Calculated properties

Within r2SCAN, Cu2SSeSiTe2Zn [Cm, #8] is found to have a calculated band gap of 0.46 eV.
AlMn2 [Fmmm, #69] was studied in r2SCAN (remark: doubtful: a missing or small moment may come from starting with too little spin, or none), where its density of states within about 0.4 eV of the Fermi level equals 0.789 states/eV per atom.